Q: What does GGA-PBEsol give for a 2D slab of Sn2GeSe6?
A: The electron affinity is 5.45 eV.

Task: estimate the GGA-PBEsol result for a 2D slab of W2S3Te (remark: doubtful).
Answer: electron affinity 4.20 eV

Q: What does r²SCAN give for a 2D slab of aluminum chloride oxide?
A: The electron affinity is 1.32 eV.

Q: What does r²SCAN give for a 2D slab of GeSc2Se4 (remark: doubtful)?
A: The electron affinity is 4.95 eV.

Q: What does GGA-PBEsol give for a sheet of BiOBr?
A: The electron affinity is 4.81 eV.

Q: What does GGA-PBEsol give for a sheet of In2TeSe (remark: doubtful)?
A: The electron affinity is 4.48 eV.

Q: What does rSCAN give for a sheet of Sn3TeSeS4 (remark: doubtful)?
A: The electron affinity is 5.10 eV.

Task: estimate the LDA result for a sheet of SnMoS4.
Answer: electron affinity 6.04 eV